formula & case & theory & total intrinsic atomic orbital charge on the outer waters [e] \\
\hline
water-solvated [Co(C2O4)(OH)(H2O)3] complex & octahedral, singlet, ligand bound by 2 carboxyl O; ligand, in any protonation state: oxalate & ωB97M-V/SMD//B3LYP-D4 with 12 explicit outer waters & 0.09 \\